Simulation summary

[LAK on r2SCAN geometries] a-GaZnO (Ga:Zn = 2:1), Ga atom (neighbours O at 1.83, 1.90, 1.93 and 2.01 Å; nearest metal Ga at 2.88 Å; 1.76 Å from the defect) at an O vacancy (charge +1; the missing O was bonded to 2 Ga and 1 Zn; nearest metals Ga at 1.7 Å, Ga at 1.8 Å, Zn at 2.1 Å, Zn at 3.1 Å and Ga at 3.3 Å) (remark: a learned potential made the glass; this form is never the stable one in HSE06): site-projected s spin magnetisation (PAW sphere) = 0.023 electrons, p-electron spin moment of the atom within its PAW sphere = 0.031 electrons, d spin density integrated over the atom's PAW sphere = 0.011 electrons
[rev-vdW-DF2] the reaction N2O* → N2* + O* on Rh(111) precovered with 1.9 (MeCp) per nm², 1.57 nm² cell (remark: this method missed its lab check on clean surfaces' barriers): activation energy from the adsorbed reactant = 0.11 eV, activation barrier for the back reaction starting from separately adsorbed products = 2.41 eV, TS energy vs. gas-phase reactant = -0.72 eV
[PBEsol on rescaled r2SCAN geometries] Ru (space group P63/mmc), Al-S pair (Al on Ru's site and S on Ru's site), 96-site supercell, 3.63 Å apart, on lattice sites 3.79 Å apart, sharing 2 host neighbours (remark: the same calculation in r2SCAN missed its lab check on indium's pairs in Cu and Ag; the interaction reaches far, so further shells and periodic images may matter): binding energy (positive for attraction) = 0.003 eV
[harmonic transition-state theory on rev-vdW-DF2] dissociation of adsorbed N₂H₄ into 2 adsorbed NH₂ on Ir(211) at a Cp precoverage of 1.6 nm⁻², supercell area of 1.82 nm² (remark: this method missed its lab check on clean surfaces' barriers; any barrier to entering the layer is left out): base-10 logarithm of the reaction probability per incident gas molecule at 300 °C, if not blocked by the layer = 0.0
[PBE0-D3(BJ)//ωB97X-D3(BJ)] Pt(CH₂)(CH₃)(CO)₂ + HCl abstraction channel of the gas-phase Cl + Pt(CH₃)₂(CO)₂ reaction (remark: the same calculation in ωB97M-V missed its lab check on transition metals' reaction enthalpies): enthalpy of reaction at 298 K = -28.5 kJ/mol
[HSE06 on r2SCAN geometries] a-GaZnO (Ga:Zn = 1:5), Zn atom (bonded to 4 O; 3.76 Å from the defect) at an O vacancy with one H 2.3 Å away (charge -1; as H on metal; the missing O was bonded to 1 Ga and 3 Zn; the metals nearest to the vacant site are Zn at 1.3 Å, Ga at 1.5 Å, Zn at 2.0 Å, Zn at 2.4 Å and Zn at 3.5 Å) (remark: such values missed their lab check; a learned potential made the glass; metals trap two of the electrons, and in HSE06 such forms are almost never as stable as charge +1): C_Q(⁶⁷Zn) = 27.5 MHz
[r2SCAN] additional Cl atom in a-W₆₄B₂₀N₁₆, average over structural realizations (remark: not checked against measurements; a most stable site has a host atom moved to another place, and a lower one may have been missed; an unconverged hop may be higher; leaves out a cell with no converged saddle; a learned potential made the glass): quantum zero-point correction to the diffusion activation energy = 0.00 eV
[LAK on r2SCAN geometries] V-substituted ZnO (P63mc, Zn-site dopant fraction 1.39%, dopant density 5.9×10²⁰ cm⁻³), neutral dopants on a regular lattice, r2SCAN cell of the dopant-free crystal, SOC off (remark: the same calculation in HSE06 missed its lab check): Fermi level relative to the valence band maximum = 2.309 eV, increase in the optical gap ΔEg,opt = 0.933 eV, optical m* for n-type carriers = 0.404 m_e, unscreened plasma frequency = 1.42 eV